r²SCAN molecular dynamics gives the recoil ejection of TiF from the surface of fluorinated anatase TiO2(101), with 5.2 terminal F and 5.2 bridging F per nm² (TiF incl. shared ligands, outward surface-normal kick, 5 Ti-O, 1 F-Ti surface bonds, Ti 2.80 Å below the top atom, 1.16 nm² cell, 0 K) (remark: not checked against measurements) an estimated outward kinetic energy Ek retained by TiF3 after ejection by a recoil of 24.8 eV of 2.19 eV and an estimated outward kinetic energy Ek retained by TiF3 after ejection by a recoil of 26.13 eV of 4.14 eV.